Computed values

PBEsol predicts that the band of the O-H stretch of weakly hydrogen-bonded OH bonded to Si (the lower in wavenumber of 2 such; one mode per cell) at the reacting site after the step O-SiMe3* + ZnEt2 → O-ZnEt* + SiMe3Et (earlier: SiMe3(NMe2) binds at O-H and loses NMe2 as HNMe2) on OH-terminated α-cristobalite SiO2(101) with 4.9 single Si-OH groups per nm² (1.6 nm² cell) (remark: not checked against measurements; the product may have lower forms) has an IR intensity per cell with the field normal to the surface of 0.1 km/mol.